{"compound": "orthorhombic SnGe4Si", "space_group": "Imm2, no. 44", "system": "(001) biaxial strain, ε = +2%", "method": "GFN1-xTB (tight binding)", "strain energy per atom [meV/atom]": 5.740, "direction-averaged in-plane stress σ_ip (positive for tension) [GPa]": 1.786}
{"compound": "AuF2", "system": "sheet", "method": "r2SCAN", "density of electronic states g(E) within roughly 0.4 eV on either side of the Fermi level [states/eV per atom]": 0.448}
{"compound": "tetragonal In2SbAs", "space_group": "P-4m2, no. 115", "method": "SevenNet-l3i5 (machine-learned potential)", "mean atomic volume [Å³ per atom]": 33}
{"compound": "rhombohedral Fe2S3O12", "space_group": "R-3, no. 148", "system": "+2% biaxial strain parallel to (0001), zero out-of-plane strain", "method": "PBEsol", "mean distance to the closest neighbouring atom [Å]": 1.541, "shortest bond length from O to its first coordination sphere [Å]": 1.477, "longest center-to-vertex distance in the O coordination polyhedron [Å]": 1.483}